Computed values

We ran HSE06 hybrid DFT on B-site Ni (NiB) in c-boron nitride (charge -1, spin 1, about Cs symmetry, nucleus: B with 4 N at 1.51 to 1.59 Å, 2.58 Å from the atom with the most spin, mean of 2 alike) (remark: in a test radical the isotropic part was over 25% off the all-electron value) and found that its isotropic ¹¹B hyperfine coupling constant is -1.33 MHz and its ¹¹B anisotropic hyperfine constant b (A∥ = a + 2b) is 1.19 MHz.